DFT results

With rev-vdW-DF2, we obtain for Ru(C6H6)(chd) adsorbed on Ru(10-15) precovered with 5.9 O per nm² (1.69 nm² cell, chd: 1,3-cyclohexadiene) (remark: this method missed its lab check on clean surfaces; the layer rearranges into a higher form than its reference, and a lower one may exist; an adsorbate's ring lies on the surface, and has nearly left its metal; an adsorbed state may be short-lived; the search may have missed a lower arrangement of the layer) a change in adsorption energy from the clean surface (positive if weaker) of 0.83 eV. With r²SCAN+rVV10//rev-vdW-DF2, we obtain for Mo(CH2CHCHCH2)3 adsorbed on Mo(110) precovered with 9.1 NH per nm² (1.75 nm² cell) (remark: the same calculation in rev-vdW-DF2 missed its lab check on clean surfaces; an adsorbed state may be short-lived; the layer has a lower arrangement that the search missed; the clean surface was searched harder than the layer; it binds differently on the clean surface) a change in adsorption energy from the clean surface (positive if weaker) of 5.63 eV.